First-principles data

[DFT (r2SCAN)] MgTiGeO5 (space group Amm2, No. 38), Cu substituting for Mg (Cu_Mg) (site 2 of 2), substituted fraction x = 1/6: calculated gap between the highest occupied and lowest unoccupied levels = 1.323 eV
[SCAN] ordered In0.5Ga0.5P0.5As0.5 (space group R3m, No. 160), neutral vacancy on the In sublattice (V_In), simulation box of 28 atoms (remark: doubtful: the moment doesn't fit the electron count, so bands are partly filled on this k-mesh): calculated gap between the highest occupied and lowest unoccupied levels = 0.000 eV
[DFT (r2SCAN)] SnGe4Si7 (space group Cm, No. 8), P substituting for Si (P_Si) (site 2 of 7), 7.14% P-doped: calculated gap between the highest occupied and lowest unoccupied levels = 0.000 eV
[WC] GeSi13 (space group R3m, No. 160), neutral vacancy on the Si sublattice (V_Si) (site 9 of 13), simulation box of 42 atoms (remark: doubtful): calculated gap between the highest occupied and lowest unoccupied levels = 0.000 eV
[GFN1-xTB (tight binding)] germanium (space group R-3m, No. 166), neutral interstitial H (H_i), 32-atom supercell at +2% (111) epitaxial strain: calculated gap between the highest occupied and lowest unoccupied levels = 0.000 eV
[HSEsol] alpha-stannous sulfide, Ga substituting for Sn (Ga_Sn), 12.5% Ga-doped (remark: doubtful: the step to a band edge, which was taken from another method's bands, may not hold here): calculated gap between the highest occupied and lowest unoccupied levels = 0.000 eV
[MS2] ordered Ta0.5Nb0.5As0.25P0.75 (space group Cm, No. 8), Hf substituting for Nb (Hf_Nb) (site 1 of 2), 25% Hf-doped: calculated gap between the highest occupied and lowest unoccupied levels = 0.000 eV
[PBE0] ordered KSn0.5Ge0.5Sb (space group P3m1, No. 156), In substituting for Sn (In_Sn) (site 1 of 2), substituted fraction x = 1/8 (remark: doubtful): calculated gap between the highest occupied and lowest unoccupied levels = 0.000 eV, M_tot per cell = 0.500 μB, maximum site-projected spin moment = 0.075 μB
[rVV10] carbon (space group Fmmm, No. 69), substitutional P atom (P_C), substituted fraction x = 1/48: calculated gap between the highest occupied and lowest unoccupied levels = 0.000 eV
[HSE06+D3(BJ)-ATM] Ga2TeSe (space group P3m1), As substituting for Se (site 2 of 4), 25% As: calculated gap between the highest occupied and lowest unoccupied levels = 0.000 eV
[DFT (LDA)] MoSeTe (space group P-6m2, No. 187), Bi substituting for Te (Bi_Te), substituted fraction x = 1/8 (remark: doubtful: the moment doesn't fit the electron count, so bands are partly filled on this k-mesh): calculated gap between the highest occupied and lowest unoccupied levels = 0.000 eV
[hybrid DFT (HSE06)] ordered W0.5Mo0.5S1.5Te0.5 (space group P3m1, No. 156), neutral vacancy on the W sublattice (V_W), simulation box of 24 atoms: calculated gap between the highest occupied and lowest unoccupied levels = 0.051 eV
[PBE0] YRh3C (space group Pm-3m, No. 221): calculated gap between the highest occupied and lowest unoccupied levels = 0.000 eV
[DFT (r2SCAN)] ordered In0.8Al0.2P0.2As0.8 (space group Cm, No. 8), neutral vacancy on the In sublattice (V_In) (site 3 of 4), simulation box of 30 atoms (remark: doubtful: the moment doesn't fit the electron count, so bands are partly filled on this k-mesh): calculated gap between the highest occupied and lowest unoccupied levels = 0.000 eV
[PBE+D3(BJ)] ordered In0.75Ga0.25Se (space group P3m1, No. 156), Sn substituting for Ga (Sn_Ga), substituted fraction x = 1/4 (remark: doubtful: the moment doesn't fit the electron count, so bands are partly filled on this k-mesh): calculated gap between the highest occupied and lowest unoccupied levels = 0.000 eV
[HSE06@PBE] Be4TeO7 (space group F-43m, No. 216): calculated gap between the highest occupied and lowest unoccupied levels = 3.050 eV
[DFT (r2SCAN)] CaMg7Si4 (space group P-43m, No. 215), Al substituting for Mg (Al_Mg) (site 1 of 3), substituted fraction x = 1/14: calculated gap between the highest occupied and lowest unoccupied levels = 0.000 eV
[DFT (r2SCAN)] Zn3In2S6 (space group P3m1, No. 156), Cu substituting for Zn (Cu_Zn) (site 3 of 3), substituted fraction x = 1/9: calculated gap between the highest occupied and lowest unoccupied levels = 0.000 eV
[DFT-PBE] YGe2SbTe5 (space group P3m1, No. 156), As substituting for Te (As_Te) (next to 3 Sb), 20% As-doped: calculated gap between the highest occupied and lowest unoccupied levels = 0.000 eV
[AM05] BC8 elemental silicon, substitutional As atom (As_Si), 3.12% As-doped: calculated gap between the highest occupied and lowest unoccupied levels = 0.000 eV
[DFT-PBEsol] HfPdSi (space group Pnma, No. 62), As substituting for Si (As_Si), 25% As-doped: calculated gap between the highest occupied and lowest unoccupied levels = 0.000 eV
[optB88-vdW] ordered CdSe0.5Te0.5 (space group P3m1, No. 156), As substituting for Se (As_Se), substituted fraction x = 1/9: calculated gap between the highest occupied and lowest unoccupied levels = 0.000 eV
[DFT-PBEsol] In2PAs (space group Pmm2), neutral As vacancy (site 3 of 3), 24-atom cell: calculated gap between the highest occupied and lowest unoccupied levels = 0.000 eV
[HSE06@PBE] ordered In0.25Ga0.75Se (space group P3m1, No. 156), neutral vacancy on the Se sublattice (V_Se) (site 2 of 4), simulation box of 32 atoms: calculated gap between the highest occupied and lowest unoccupied levels = 0.614 eV
[DFT (LDA)] ordered Cd0.5Zn0.5Te (space group P3m1, No. 156), Ga substituting for Zn (Ga_Zn) (site 3 of 3), substituted fraction x = 1/9: calculated gap between the highest occupied and lowest unoccupied levels = 0.000 eV
[HSE06@PBE] BiSb3Se6 (space group Cm, No. 8): calculated gap between the highest occupied and lowest unoccupied levels = 0.040 eV
[PBE+D3] Sn3S2Se3Te, sheet: calculated gap between the highest occupied and lowest unoccupied levels = 0.109 eV
[optB88-vdW] ordered W0.5Mo0.5O3 (space group P4/nmm, No. 129): calculated gap between the highest occupied and lowest unoccupied levels = 0.076 eV
[PBE0] MgScGaO4 (space group R3m, No. 160), Au substituting for Mg (Au_Mg), substituted fraction x = 1/4: calculated gap between the highest occupied and lowest unoccupied levels = 2.409 eV, M_tot per cell = 1 μB, maximum site-projected spin moment = 0.527 μB
[PBE+D3] Ga3Al3As5Sb (space group P3m1, No. 156), Si substituting for Ga (Si_Ga) (site 2 of 3), 11.1% Si-doped: calculated gap between the highest occupied and lowest unoccupied levels = 0.000 eV
[DFT (LDA)] ordered W0.5Mo0.5SSe (space group P3m1, No. 156), Sc substituting for W (Sc_W), substituted fraction x = 1/4: calculated gap between the highest occupied and lowest unoccupied levels = 0.000 eV
[PBE+D3(BJ)] In3GaSe3S (space group P3m1), Si substituting for Ga, 1 in 4: calculated gap between the highest occupied and lowest unoccupied levels = 0.000 eV